Compound	Space group	System	Functional	Remark	Result
gaseous AlH2(NEt2)⁻	-	doublet, anion of: (diethylamido)dihydridoaluminium	ωB97X-D3(BJ)	the ion is at best metastable	Hirshfeld charge on Al -0.08 e; stockholder (Hirshfeld) charge on each H atom attached solely to the central Al -0.24 e; Hirshfeld charge of the diethylamido group -0.45 e; Al Hirshfeld spin population 0.78; Hirshfeld spin population on each terminal H atom bonded to the central Al 0.05; integrated Hirshfeld spin density on the diethylamido ligand 0.13
loss of chlorine to the surface, cyclo[CH(SiCl)CHCHCHCH]* → cyclo[CH(Si)CHCHCHCH]* + Cl*, on Si-terminated C54-TiSi2(111)	-	-	optB88-vdW//rev-vdW-DF2	the same calculation in rev-vdW-DF2 missed its lab check	activation energy from the adsorbed reactant 0.72 eV
Al-site Cl at the [1-10] symmetric tilt Σ3 (112) grain boundary in CsCl-type NiAl	-	1 solute atom per 0.80 nm²	r²SCAN	not checked against measurements	segregation energy at the most stable site, relative to a substitutional site in bulk NiAl (negative = favorable segregation) -0.75 eV
alpha-quartz SiO2	P3_221, no. 154	Sc at the Si position (ScSi), charge 0, spin 1/2, about C1 symmetry, nucleus: Si with 4 O at 1.60 to 1.63 Å, 4.17 Å from the atom with the most spin	HSE	HSE06, which gave the structure, may spread the hole too far; the isotropic part lacks core polarization	Si-29 contact hyperfine constant 0.88 MHz; anisotropic HF interaction constant b for ²⁹Si (defined by A∥ = a + 2b) -0.17 MHz
RhH(PF3)* ⟶ Rh(PF3)* + H* at the Si-terminated (011) facet of RhSi (MnP structure type, lattice constants b < a < c)	-	-	harmonic transition-state theory on rev-vdW-DF2	this method missed its lab check on barriers	log10(kf/s⁻¹) at 200 °C 5.6; log10(kf/s⁻¹) at 300 °C 6.9; log10(kf/s⁻¹) at 400 °C 7.9; log10 of the reverse rate constant in s⁻¹ at 300 °C, per site at unit coverages 8.7
wurtzite AlN with 25% Mg and 25% Hf on the cation sublattice	-	zero pressure, one Al24Mg12Hf12N48 SQS	GGA-PBEsol	not checked against measurements	cell parameter a 3.331 Å; unit-cell parameter c 4.967 Å
wurtzite AlN with silicon substituted on 6.25% of cation sites and a compensating cation-vacancy concentration of 2.08% of cation sites	-	(0001) film, +3% biaxial strain, one Al44Si3N48 SQS	r²SCAN	not checked against measurements	static dielectric tensor component ε11 = ε22 at constant strain (3 ∥ c) 8.53; static dielectric constant parallel to c at constant strain, ε∥^S 9.98
gaseous Rh(NH3)⁻	-	triplet, anion of: amminerhodium	ωB97X-D3(BJ)	more diffuse functions might bind the anion more; the ion is at best metastable	zero point energy (ZPE) 0.991 eV; lowest normal-mode frequency (harmonic) 308 cm-1; highest vibrational frequency in the harmonic approximation 3580 cm-1
OH-covered Cu2O(100) (5.6 bridging OH per nm²), a model for native Cu oxide	-	reaction [C5H7O2]* + HfCl4 → Cl* + [C5H7O2]HfCl3* at a full inhibitor layer of acetylacetone (enol) (bound by Hacac + OH* → C5H7O2* + H2O; 2.8 per nm²), surface cell area 1.43 nm², p = 10 Pa	transition-state theory on HSE06-D3(BJ)//r2SCAN+rVV10	not checked against measurements; from a constrained structure, not a true saddle; with estimated vibrations	Arrhenius parameter Ea for the rate constant from the adsorbed state at 250 °C 0.39 eV; log10 of the surface reaction rate constant relative to the adsorbed state, k in s⁻¹, T = 250 °C 8.2; log10 of the one-way (forward) rate per site in s⁻¹ at 250 °C, with no reverse reaction -1.1
a Si dangling bond (backed by three C) near the interface of SiO2 on 4H-SiC(11-20)	-	0.8 Å into the 4H-SiC from interface 2	r²SCAN	one site in one model; the same calculation in HSE06 failed its lab check	Et − Ev (+1/0), 4H-SiC 1.24 eV; Et − Ev (0/-1), 4H-SiC 2.57 eV
SiHN(C(CH3)(NCH3))(CH3)* → Me-amd* + SiH* on Si-terminated IrSi(011) (b < a < c)	-	Me-amd: N,N'-dimethylacetamidinate	harmonic transition-state theory on r2SCAN+rVV10//rev-vdW-DF2	the same calculation in rev-vdW-DF2 missed its lab check on barriers; the saddle has no imaginary mode on a rigid slab	log10(kf/s⁻¹) at 200 °C 3.0; log10(kf/s⁻¹) at 300 °C 4.6; log10(kf/s⁻¹) at 400 °C 5.7; log10 of the reverse rate constant in s⁻¹ at 300 °C, per site at unit coverages 8.1
the aqueous equilibrium [Hg(H2O)6]²⁺ + NH2OH ⇌ [Hg(NH2OH)(H2O)5]²⁺ + H2O	-	ligand, in any protonation state: hydroxylamine	ωB97M-V/SMD//B3LYP-D4 with no outer waters	this method missed its lab check; the method's mean absolute error on like measurements is 8.1 log units	log10 of the association constant at 25 °C 5.5; standard Gibbs free energy change for the reaction at 25 °C -31.3 kJ mol⁻¹
melt-quenched amorphous InGaZnO4 (quench rate 3 K/ps)	-	In atom (bonded to 5 O; 3.98 Å from the defect) at an O vacancy holding one H (charge -1; as H on metal; the missing O was bonded to 1 Ga and 2 Zn; nearest metals Ga at 1.8 Å, Zn at 2.0 Å, Zn at 2.7 Å, Ga at 3.0 Å and Ga at 3.3 Å)	r²SCAN	not checked against measurements; a learned potential made the glass; metals trap two of the electrons, and in HSE06 such forms are almost never as stable as charge +1; includes a lasting rearrangement of the glass; without the cell's charged background, about 0.2 eV higher per unit of positive charge; with the core hole its sign may differ	initial-state ΔBE(In 1s) vs. the In mean in the defect-free film 0.37 eV; In 1s binding energy shift in the initial-state approximation, relative to the same atom without the defect -0.03 eV
a-HfO2 with a surface OH coverage of 6.7 per nm²	-	benzoic acid adsorbed, in-plane cell area 1.19 nm²	HSE06-D3(BJ)//r2SCAN+rVV10	not checked against measurements; one patch of a glass that a learned potential made	E_ads of the molecule (negative = bound) -1.84 eV
aqueous reaction CH3COOH + Al(OH)2(NHAl(OH)2(H2O))(H2O) → Al(OH)2(OC(O)(CH3))(H2O) + Al(OH)2(NH2)(H2O)	-	solutes in molecular (undissociated) form, 1 M in pure water, implicit solvation only	ωB97M-V/C-PCM//B3LYP-D4	checked against only a few measurements	Gibbs free energy change for the reaction at 25 °C -44.2 kJ mol⁻¹
monoclinic HfO2(010) between W(110) electrodes	-	O atom (bonded to 4 Hf at 2.10 to 2.35 Å; 3.9 Å into the monoclinic HfO2(010) from the electrode's outer plane) in a stack	LAK ΔSCF on r2SCAN geometries	atoms' shifts narrowly missed their lab check; one small model of the interface; the oxide's binding energies are probably too high	BE(O 1s) from the Fermi level after calibration against a single measured line 531.12 eV